First-principles data

Crystal, Space group, Case, Method, Remark, Result
CH₃CH(ads) → CH₃C(ads) + H(ads) on Si-terminated Mo₅Si₃(110), -, -, RPBE//rev-vdW-DF2, not checked against measurements, reaction energy (each species adsorbed separately) -0.13 eV
clean W(110), -, "reaction [C4H10O3P]H* + HfCp2Me2 → [C4H10O3P]Hf(C5H5)2Me* + CH4 (HfCp2Me2 = bis(cyclopentadienyl)dimethylhafnium) at a full inhibitor layer of butylphosphonic acid (bound by BuPO3H2 → PC4H10O3* + ½ H2; 5.4 per nm²), 1.48 nm² surface unit cell, gas-phase pressure of 10 Pa", transition-state theory on r2SCAN+rVV10, "not checked against measurements; from a constrained structure, not a true saddle; with estimated vibrations", Arrhenius activation energy of the reaction from the adsorbed state (250 °C) 4.64 eV; log10 of the prefactor of the reaction from the adsorbed state in s⁻¹ (250 °C) 10.0; log10 of the rate constant of the reaction from the adsorbed state in s⁻¹ (250 °C) -34.7; log10 of the reaction probability per collision (250 °C) -47.8
Langmuir–Hinshelwood step Al(CH₃)(a) + H(a) → Al(a) + CH₄(a) on the Al-terminated (110) face of Al₃Ta, -, -, harmonic transition-state theory on r2SCAN+rVV10//rev-vdW-DF2, the same calculation in rev-vdW-DF2 missed its lab check on barriers; a lower minimum lies just before the saddle, "log10 of the forward rate constant in s⁻¹ (200 °C, per site at unit coverages) -3.3; log10 of the forward rate constant in s⁻¹ (300 °C, per site at unit coverages) -0.5; log10 of the forward rate constant in s⁻¹ (400 °C, per site at unit coverages) 1.4"
elementary step Al(CH₃)₃Br* → Al(CH₃)₃* + Br* on the Al-terminated (110) surface of γ-TiAl, -, -, optB88-vdW//rev-vdW-DF2, "the same calculation in rev-vdW-DF2 missed its lab check; only an estimate, as no saddle converged", activation barrier from the adsorbed reactant 0.37 eV
a-InGaZnO (In:Ga:Zn = 2:1:2), -, "O atom (neighbours Zn at 2.00 Å (which has 4 O), In at 2.13 Å (6 O), In at 2.13 Å (6 O), In at 2.61 Å (6 O)), defect-free quenched configuration #3, spectral broadening 1 eV, measured ZnO peak used as the energy calibration standard", r2SCAN with half a core hole, not checked against measurements; a learned potential made the glass, peak cross-section of the O K-edge absorption (1st of 3 peaks) 1.24 Mb; peak cross-section of the O K-edge absorption (2nd of 3 peaks) 0.92 Mb; peak cross-section of the O K-edge absorption (3rd of 3 peaks) 0.81 Mb
W(001)/orthorhombic Hf₀.₅Zr₀.₅O₂/W(001) stack, -, W atom (bonded to 14 W at 2.70 to 3.25 Å; 3.1 Å into the electrode from the electrode's outer plane that the polarization points away from) in a stack, LAK ΔSCF on r2SCAN geometries, atoms' shifts narrowly missed their lab check; one small model of the interface, "core-level W 4f7/2 binding energy (from the Fermi level, calibrated to one measured line) 31.02 eV; core-level W 4f binding-energy shift (relative to the mean line inside the electrode) 0.01 eV"
"wurtzite Al₀.₆₇Sc₀.₃₃N doped with O (6.25% of anion sites), charge-compensated by cation vacancies (2.08% of cation sites)", -, "σ = 0, Al₃₁Sc₁₆N₄₅O₃ SQS (one configuration), homogeneous P reversal, wurtzite → h-BN-like → inverted wurtzite", PBEsol, -, spontaneous polarization (half the charge switched along c) 104.7 μC/cm²
oxidative addition reaction MoCl₄ + Si₂H₆ → Mo(SiH₃)₂Cl₄ in the gas phase, -, -, r2SCAN-D4//ωB97X-D3(BJ), the same calculation in ωB97M-V missed its lab check on transition metals' reaction enthalpies, reaction enthalpy at 298 K 107.6 kJ/mol
otherwise clean Si(001)-(2×1) surface, -, "band of the bend of SiH bonded to Ge and two Si (mixed with the motion of the slab's own bonds; the lower in wavenumber of 2 such; one mode per cell) at the reacting site after the step SiH2* → SiH* + H* (bridging neighbouring atoms of two dimers in one row (Si and Ge)), computational cell 2.4 nm² in area", PBEsol, the product may have lower forms, harmonic wavenumber 437 cm-1
an isolated pair of neutral Co and Ag atoms, -, "lowest electronic state found, relative to the separate atoms", scalar-relativistic r2SCAN, not checked against measurements; r2SCAN's free Co atom has a configuration that isn't the lowest in CCSD(T), interaction energy (1 Å apart) 131.8 eV; interaction energy (1.1 Å apart) 84.06 eV; interaction energy (1.2 Å apart) 53.71 eV; interaction energy (1.3 Å apart) 34.16 eV; interaction energy (1.4 Å apart) 21.64 eV; interaction energy (1.5 Å apart) 13.46 eV
beta-Ga2O3, C2/m, interstitial Ni, HSE06, a lower state may be missing; less sure for a partly filled d or f shell; the host's gap may be too narrow; this method missed its lab check, transition level above valence band (+2/+1) 2.62 eV; transition level below conduction band (+2/+1) 1.60 eV; transition level above valence band (+1/0) 3.95 eV; transition level below conduction band (+1/0) 0.28 eV
bcc Mo Σ5 (210)[001] symmetrical tilt grain boundary with Nb impurity, -, "segregation site: most compressed Mo, boundary area per solute atom = 0.89 nm²", r²SCAN, this method missed its lab check, segregation energy from a substitutional site in bulk Mo (negative if bound) 0.15 eV
gas-phase dissociation WCp(CO) → WCp + CO, -, -, r2SCAN-D4//ωB97X-D3(BJ), not checked against measurements; a ground state's spin is unsure; a structure keeps a stray imaginary mode, bond dissociation energy at 0 K 2.70 eV
a-InGaZnO (In:Ga:Zn = 1:2:1), -, "O atom (bonded to 1 In and 2 Ga; 3.22 Å from the defect) at an O vacancy (charge +2; the missing O was bonded to 1 In and 2 Ga; nearest metals In at 1.8 Å, Ga at 1.9 Å, Ga at 2.2 Å, Ga at 3.5 Å and Zn at 3.7 Å)", HSE06 on r2SCAN geometries, such values missed their lab check; a learned potential made the glass; includes a lasting rearrangement of the glass, quadrupole coupling C_Q of ¹⁷O 4.71 MHz
single Ni adatom on free-standing pristine monolayer 1H-WSe₂ under 6% biaxial tensile strain, -, -, RPBE on r2SCAN+rVV10 geometries, the same calculation in r2SCAN+rVV10 missed its lab check, "binding energy (at its deepest site, against the free atom, positive if bound) 2.90 eV; energy relative to the free atom (at the transition state for passing through) -2.12 eV"
gas-phase dissociation Mg(iPr-amd)⁻ → Mg + iPr-amd⁻, -, "iPr-amd: N,N'-diisopropylacetamidinato", ωB97M-V//ωB97X-D3(BJ), not checked against measurements, dissociation energy at 0 K 0.97 eV
amorphous Al2O3 with 7.2 OH per nm², -, "reaction O-H* + SiPh(OMe)3 → O-SiPh(OMe)2* + MeOH (SiPh(OMe)3 = trimethoxy(phenyl)silane), 2.22 nm² cell", r2SCAN+rVV10, this method missed its lab check on barriers; a higher saddle may lie on the way; a lower path may exist; an unconfirmed saddle; one patch of a glass that a learned potential made; the saddle may be that of another motion; the slab has a lower form, activation barrier (from the adsorbed state) 0.31 eV; transition-state energy (relative to the separated reactants) -1.36 eV
4H-SiC, -, "carbon-site indium (InC), 4H, hex. C site, net charge -1, 1E+20 defects/cc, excl. free-carrier scattering, orientation avg.", HSE06 (partly with r2SCAN force constants) + T-matrix and Boltzmann transport, "the same calculation in r2SCAN missed its lab check on dopants that give free carriers; the defect's scattering is probably a little low; from a small supercell, whose images affect the defect strongly", reduction of the lattice thermal conductivity at 300 K 70 %; added thermal resistivity at 300 K 4.8 m K/kW
"aqueous reaction Si(NH₂)₂F-NHSiH₃ + F⁻ (Si–N cleavage, SiN_x cluster model)", -, "2 extra explicit H2O, [etchant] = 1 M, second alternative to the lowest path found, associative", ωB97M-V/C-PCM//B3LYP-D4, this method missed its lab check; ωB97M-V's Si-N barriers are far below those from measured etch rates, Gibbs energy barrier at 25 °C (largest rise from the reactants or any minimum reached first) 72.8 kJ/mol
reaction cyclo[C(CH)CHCHCHCH]* → cyclo[CCHCHCHCH]* + CH* on Ni-terminated δ-Ni2Si(100) (axes b < a < c), -, -, r2SCAN+rVV10//rev-vdW-DF2, not checked against measurements, reaction energy (each species adsorbed separately) 0.86 eV
gas-phase dissociative ionization e⁻ + Ru(allyl)Cl(CO)3 → Ru(allyl)(CO)3⁺ + Cl + 2 e⁻, -, -, ωB97M-V//ωB97X-D3(BJ), not checked against measurements, thermochemical threshold energy at 0 K 10.18 eV
gaseous GaBr, -, name: gallium monobromide, B2GP-PLYP-D3(BJ)//ωB97X-D3(BJ), -, vertical ionization energy 9.57 eV
"SiO₂(101) (α-cristobalite, 4.9 single silanols/nm²)", -, "band of the O-H stretch of OH bonded to Ru and Si (one mode per cell) at the reacting site after the step O-H* + Ru(EtCp)(dmpd) → O-Ru(EtCp)* + Hdmpd (dmpd = 2,4-dimethylpentadienyl), computational cell 1.6 nm² in area", PBEsol, "not checked against measurements; the product may have lower forms; rough, from few k-points", "infrared intensity (per cell, summed over both in-plane directions) 78 km/mol"
isolated Cu adatom on Cu(111) with 0.25 ML of Mo substituted into the surface layer, -, -, PBEsol, the added element's arrangement is assumed, distance to the nearest Cu atom (at its lowest site) 2.34 Å; height above the clean surface's outermost atom (at its lowest site) 1.56 Å; Bader charge (at its lowest site) 0.00 e; magnitude of its Hirshfeld spin moment (at its lowest site) 0.04 μB